Calculations on a Ti2AlC(0001)/ZnCr2O4(111) stack with r²SCAN+rVV10 yield a shortest distance across of 1.91 Å. With r²SCAN+rVV10, we obtain for Fd-3m HfW2(111) on Pnnm FeSe2(010) a shortest distance across of 2.43 Å and an interface dipole of -1.18 eV. Calculations on a Mo2C(010)/hexagonal GaN(10-10) stack with r²SCAN+rVV10 yield a shortest distance across of 2.00 Å and an interface dipole of 0.35 eV. With r²SCAN+rVV10, we obtain for P63/mmc Cr2AlC(10-10) on C2/m Ga2O3(100) a shortest distance across of 1.82 Å and an interface dipole of 0.26 eV.